Computed values

We ran rev-vdW-DF2 on an ordered monolayer of the phosphonic acid C4H11O3P (R-PO(OH)2 → RPO3* + H2, R = butyl) on unfunctionalized TiN(100) (4.48 × 10¹⁴ molecules/cm², 2 per cell) (remark: this kind of calculation missed its lab check; such tilts were far too large) and found that its avg. tail tilt vs. surface normal is 41.5 degrees.
We ran rev-vdW-DF2 on an ordered monolayer of the aminosilane C16H21NSi (O-H* + R-SiMe2(NMe2) → O-SiMe2R* + HNMe2, R = biphenyl-4-yl) on hydroxylated α-Al$_{2}$O$_{3}$(0001) (15.3 bridging OH/nm²) (3.41 × 10¹⁴ molecules/cm², 2 per cell) (remark: this kind of calculation missed its lab check; such tilts were far too large; includes a rearrangement of the surface) and found that its avg. tail tilt vs. surface normal is 28.5 degrees.
We ran rev-vdW-DF2 on an ordered monolayer of the phosphonic acid C11H25O3P (R-PO(OH)2 → RPO3H* + H*, R = undecyl, H* on a surface anion) on bare monoclinic WO3(001) (3.69 molecules per nm², 2 per cell) (remark: this kind of calculation missed its lab check; such tilts were far too large; protons moved, so the layer isn't quite the equation's product) and found that its avg. tail tilt vs. surface normal is 50 degrees.
When an ordered monolayer of the phosphonic acid C8H19O3P (R-PO(OH)2 → RPO3* + H2, R = octyl) on bare (110)-oriented molybdenum surface (4.09 × 10¹⁴ molecules/cm², 2 per cell) is calculated with rev-vdW-DF2 (remark: this kind of calculation missed its lab check; such tilts were far too large), the avg. tail tilt vs. surface normal is 43 degrees.
When an ordered monolayer of the alkene C13H26 (Si-H* + R-CH=CH2 → Si-CH2CH2R*, R = undecyl) on Si(111) with every atop Si site capped by one H atom (5.21 × 10¹⁴ molecules/cm², 2 per cell) is calculated with rev-vdW-DF2 (remark: this kind of calculation missed its lab check; such tilts were far too large), the avg. tail tilt vs. surface normal is 39.5 degrees.
When an ordered monolayer of the thiol C12H10S (R-SH → RS* + H*, R = biphenyl-4-yl, H* on a surface anion) on HfO$_{2}$($\bar{1}$11) (monoclinic, clean surface) (4.58 × 10¹⁴ molecules/cm², 2 per cell) is calculated with rev-vdW-DF2 (remark: this kind of calculation missed its lab check; such tilts were far too large; protons moved, so the layer isn't quite the equation's product), the avg. tail tilt vs. surface normal is 19 degrees.
When an ordered monolayer of the phosphonic acid C11H23O3P (R-PO(OH)2 → RPO3H* + ½ H2, R = undec-10-enyl) on bare (111)-oriented copper surface (5.21 × 10¹⁴ molecules/cm², 2 per cell) is calculated with rev-vdW-DF2 (remark: this kind of calculation missed its lab check; such tilts were far too large), the avg. tail tilt vs. surface normal is 28.5 degrees.
When an ordered monolayer of the aminosilane C14H16F17NSi (O-H* + R-SiMe2(NMe2) → O-SiMe2R* + HNMe2, R = 1H,1H,2H,2H-perfluorodecyl) on α-quartz SiO2(0001) with 9.7 geminal silanols per nm² (2.44 molecules per nm², 2 per cell) is calculated with rev-vdW-DF2 (remark: this kind of calculation missed its lab check; such tilts were far too large), the avg. tail tilt vs. surface normal is 47 degrees.
When an ordered monolayer of the carboxylic acid C12H24O3 (R-COOH → RCOO* + H*, R = 11-hydroxyundecyl, H* on a surface anion) on unfunctionalized Cu$_{2}$O(111) (4.84 × 10¹⁴ molecules/cm², 3 per cell) is calculated with rev-vdW-DF2 (remark: this kind of calculation missed its lab check; such tilts were far too large; a non-stoichiometric surface may be more stable; not every molecule is bonded to the surface; protons moved, so the layer isn't quite the equation's product; includes a rearrangement of the surface), the avg. tail tilt vs. surface normal is 33.7 degrees.
When an ordered monolayer of the amine C12H27N (R-NH2 → RNH2*, R = dodecyl) on bare (110)-oriented tungsten surface (4.04 × 10¹⁴ molecules/cm², 2 per cell) is calculated with rev-vdW-DF2 (remark: this kind of calculation missed its lab check; such tilts were far too large), the avg. tail tilt vs. surface normal is 47 degrees.
When an ordered monolayer of the thiol C8H18S (R-SH → RS* + H*, R = octyl, H* on a surface anion) on bare anatase TiO2(101) (3.45 molecules per nm², 2 per cell) is calculated with rev-vdW-DF2 (remark: this kind of calculation missed its lab check; such tilts were far too large; protons moved, so the layer isn't quite the equation's product), the avg. tail tilt vs. surface normal is 50.5 degrees.
When an ordered monolayer of the thiol C8H18S (R-SH → RS* + H*, R = octyl, H* on a surface anion) on bare rutile SnO2(110) (3.11 × 10¹⁴ molecules/cm², 2 per cell) is calculated with rev-vdW-DF2 (remark: this kind of calculation missed its lab check; sensitive to the slab's thickness; such tilts were far too large), the avg. tail tilt vs. surface normal is 56.5 degrees.